Al1 Cd1 In1 O4 (R3m) ((11-20)-plane biaxial strain: -0.8%) was studied in DFT-PBEsol, where its lattice constant c equals 26.78 Å, its mass density equals 6.189 g cm⁻³, its mean nearest-neighbour (NN) spacing equals 1.988 Å, its minimum first-shell distance around O equals 1.835 Å, its longest O bond length in the first coordination shell equals 2.213 Å and its out-of-plane strain normal to (11-20) equals 0.958 %.

Within DFT (r2SCAN), LiMnF3 (R-3) (-0.5% biaxial strain in the (11-20) plane) is found to have a lattice constant c of 13.81 Å, a mass density of 3.627 g cm⁻³, a mean nearest-neighbour (NN) spacing of 1.989 Å, a minimum first-shell distance around Li of 1.967 Å, a longest Li bond length in the first coordination shell of 2.136 Å and an out-of-plane strain normal to (11-20) of 0.518 %.

Ag1 Bi1 Br6 Cs2 (P4/mmm) (+1.5% uniaxial deformation along [100]) was studied in DFT-PBEsol, where its lattice constant c equals 11.37 Å, its mass density equals 4.862 g cm⁻³, its mean nearest-neighbour (NN) spacing equals 2.978 Å, its minimum first-shell distance around Ag equals 2.795 Å, its longest Ag bond length in the first coordination shell equals 2.869 Å and its mean transverse normal strain equals -0.402 %.

Within DFT-PBEsol, Ag1 In2 Sr1 (P4/mmm) (+1.5% uniaxial deformation along [100]) is found to have a lattice constant c of 7.889 Å, a mass density of 7.110 g cm⁻³, a mean nearest-neighbour (NN) spacing of 3.087 Å, a minimum first-shell distance around Sr of 3.442 Å, a longest Sr bond length in the first coordination shell of 3.944 Å and a mean transverse normal strain of -0.412 %.

Within DFT (r2SCAN), Hf1 N5 Ti4 (I4/m) ((100)-plane biaxial strain: -1.5%) is found to have a lattice constant c of 4.244 Å, a mass density of 7.467 g cm⁻³, a mean nearest-neighbour (NN) spacing of 2.099 Å, a minimum first-shell distance around N of 2.076 Å, a longest N bond length in the first coordination shell of 2.203 Å and an out-of-plane strain normal to (100) of 0.892 %.

In1 N2 Sc1 (P4/mmm) (-0.5% uniaxial deformation along [100]) was studied in DFT-PBEsol, where its lattice constant c equals 4.616 Å, its mass density equals 6.547 g cm⁻³, its mean nearest-neighbour (NN) spacing equals 2.272 Å, its minimum first-shell distance around N equals 2.272 Å, its longest N bond length in the first coordination shell equals 2.308 Å and its mean transverse normal strain equals 0.118 %.

Within DFT-PBE, Al1 Bi1 Pd4 Y4 (P4/m) (-1.5% uniaxial deformation along [100]) is found to have a lattice constant c of 3.910 Å, a mass density of 7.573 g cm⁻³, a mean nearest-neighbour (NN) spacing of 2.840 Å, a minimum first-shell distance around Y of 2.860 Å, a longest Y bond length in the first coordination shell of 3.455 Å and a mean transverse normal strain of 0.524 %.

Within DFT-PBE, Au1 Bi1 O2 (P4mm) (remark: doubtful) is found to have a lattice constant c of 3.978 Å.

La1 Os3 Si2 (P6/mmm) (+2% uniaxial deformation along [11-20]) was studied in DFT-PBEsol, where its lattice constant c equals 3.723 Å, its mass density equals 12.68 g cm⁻³, its mean nearest-neighbour (NN) spacing equals 2.576 Å, its minimum first-shell distance around La equals 3.174 Å, its longest La bond length in the first coordination shell equals 3.723 Å and its mean transverse normal strain equals -0.703 %.

MgZn5Se6 (P3m1) (+0.8% biaxial strain in the (10-10) plane) was studied in DFT (LDA), where its lattice constant c equals 19.79 Å, its mass density equals 5.077 g cm⁻³, its mean nearest-neighbour (NN) spacing equals 2.433 Å, its minimum first-shell distance around Se equals 2.423 Å, its longest Se bond length in the first coordination shell equals 2.571 Å and its out-of-plane strain normal to (10-10) equals -0.708 %.

Ag1 Bi1 O2 (P4mm) (under an applied pressure of 4.5 GPa) was studied in DFT-PBEsol (remark: doubtful), where its lattice constant c equals 3.465 Å.

B2NSb (P-6m2) was studied in rev-vdW-DF2 (remark: doubtful), where its lattice constant c equals 6.295 Å.